With DFT-LDA, we obtain for a (010)-oriented surface of potassium cyanide in Cc, monoclinic (8.7 Å thick film) an ionization potential of 6.2 eV.